Computed values

crystal; system; theory; remark; adsorption energy (negative values indicate binding) [eV]
InN (0001̄) surface, 2×2, In adatoms, otherwise adsorbate-free; reaction GaCl(g) → GaCl* (adsorption of a growth species), slab model with a 1.30 nm² lateral cell; r²SCAN+rVV10; "not checked against measurements; a bond of the slab itself opens"; -3.38